{"compound": "bare Rh(111)", "system": "S atom (in CH3S; bonded to C, and to 3 Rh of the surface) of reacted MeSH (split into CH3S (on Rh) and H (on Rh)), coverage 1.01 per nm²", "method": "r2SCAN+rVV10", "remark": "other products may be lower", "S–C bond length [angstrom]": 1.81, "shortest S(adsorbate)–Rh(surface) bond length [angstrom]": 2.21, "S-Rh bond length to surface (max) [angstrom]": 2.22, "height z (z = 0 at the top heavy atom of the adsorbate-free surface) [angstrom]": 1.6}